r²SCAN gives tetragonal ZrTiGe2Sb2 (space group P4mm) a formation enthalpy of -0.5 eV/atom.

HSE predicts that (P3N5H5Cl4)(P2O2NCl4) (space group P-1) has a theoretical bandgap energy of 5.5 eV.

r²SCAN predicts that orthorhombic La2Ni9In (space group Cmmm) has a Vzz at the La nucleus of 8.85 ×10²¹ V/m², a η of the EFG at La of 0.10, a magnitude of CQ(La) of 44.1 MHz, a highest zero-field quadrupole resonance frequency of the La nuclei of 9.44 MHz, a Vzz at the In nucleus of -15.2 ×10²¹ V/m² and a η of the EFG at In of 0.67.

r2SCAN shifted to the HSE06 gap gives tetragonal ThOS (space group P4/nmm) a refractive index n (λ → ∞) of 2.53, a high-frequency relative permittivity of 6.38, an index of refraction at 589 nm of 2.64, a long-wavelength refractive-index anisotropy of 0.075, a birefringence at 589 nm of 0.103 and a direct absorption edge (α = 1 μm⁻¹) of 3.39 eV.

r²SCAN predicts that tetragonal VPd5Au2 (space group I4/mmm) has a density of states at the Fermi energy of 0.54 per eV per atom.

r²SCAN gives trigonal Ba3Pb2PaO9 (space group P-3m1) a free-carrier plasma energy without interband screening of 1.75 eV, a minimum unscreened plasma energy over polarizations of 0.70 eV, an energy of the lowest plasmon mode of 0.88 eV, an interband absorption onset energy of 1.28 eV, a width of the transparency window above the plasmon of 0.40 eV and a solar absorptance of an opaque sample of 81 %.

r2SCAN+rVV10 predicts that triclinic C12H12I3N2Sb (space group P-1) has a second-order elastic constant C45 of 0.4 GPa, a second-order elastic constant C46 of 2.1 GPa and a second-order elastic constant C56 of 0.1 GPa.

r²SCAN gives orthorhombic Cs2Au3Tl (space group Pmma) an imaginary part of the interband dielectric function at 0.5 eV of 18, an imaginary part of the interband dielectric function at 0.75 eV of 16, an imaginary part of the interband dielectric function at 1 eV of 16, an imaginary part of the interband dielectric function at 1.25 eV of 15, an imaginary part of the interband dielectric function at 1.5 eV of 17 and an imaginary part of the interband dielectric function at 2 eV of 17.

r²SCAN predicts that Er7Au2Te2 (space group C2/m) has a modulus of elasticity in shear of 37.2 GPa, a Young's modulus (Y) of 94.0 GPa, a Poisson ratio of 0.27, a calculated density of 10.2 g/cm3, a K of 66.6 GPa and a universal elastic anisotropy (AU) of 0.11.

r²SCAN gives orthorhombic Nb5Ru6Al (space group Immm) a ρ × λ (worst axis) of 28.7 ×10⁻¹⁶ Ω m².

r²SCAN gives monoclinic Pd4Au2Zn3 (space group C2/m) a CIE L* of 81, an a* (CIELAB colour) of 1, a colour coordinate b* of 6 and a CIELAB chroma C* of 6.

r2SCAN + spin-orbit coupling gives Ca5TeSe4 (space group I4/m) a r2SCAN-calculated gap including spin-orbit effects of 2.15 eV.

r²SCAN gives rhombohedral HfZnPN (space group R-3m) a magnitude of CQ(Zn) of 12.2 MHz, a highest zero-field quadrupole resonance frequency of the Zn nuclei of 3.67 MHz, a Vzz at the P nucleus of 3.03 ×10²¹ V/m², a η of the EFG at P of 0.00, a Vzz at the N nucleus of -1.31 ×10²¹ V/m² and a η of the EFG at N of 0.00.

r²SCAN gives orthorhombic Ba3ZnGa2 (space group Cmmm) a modulus of elasticity in shear of 15.9 GPa, a Young's modulus (Y) of 39.4 GPa, a Poisson ratio of 0.24, a calculated density of 5.04 g/cm3, a K of 25.1 GPa and a universal elastic anisotropy (AU) of 0.90.

r²SCAN predicts that monoclinic Sr2Ag2Sn (space group C2/c) has a width of the hyperbolic frequency range of 0.00 eV and an interband ε2 averaged over 800–2500 nm of 36.

r²SCAN gives rhombohedral Sc3Fe7Ga2 (space group R-3m) a d(log moment)/d(log volume) of 1.07 and a K of 112 GPa.